Computed values

| compound | system | method | remark | distance from the attacked Si to the leaving O [Å] | distance from the attacked Si to the molecule's O [Å] | distance from the molecule's O to the transferred H [Å] | distance from the leaving O to the transferred H [Å] |
|---|---|---|---|---|---|---|---|
| PSG with a 1:8 P:Si atomic ratio (modeled as Si$_{32}$P$_{4}$O$_{74}$) | reaction Si-O + H2O → Si-OH + H-O of one molecule with one Si-O bond, one site picked for a low TS, d(Si–O) = 1.62 Å, CN(attacked Si) = 4 O, CN(leaving O) = 2 Si, θ(Si–O–Si) = 132°, pre-reactive complex | r2SCAN+rVV10 | the glass is a bond-switching model | 1.66 | 1.98 | 0.97 | 2.24 |